DFT results

Na3LiCu4O4 in Imm2, orthorhombic | PBEsol+U (remark: doubtful: it includes the strain energy of another functional's geometry) | energy of mixing ΔE_mix (reference states: LiCuO and NaCuO, both in space group I4/mmm) 32.71 meV/atom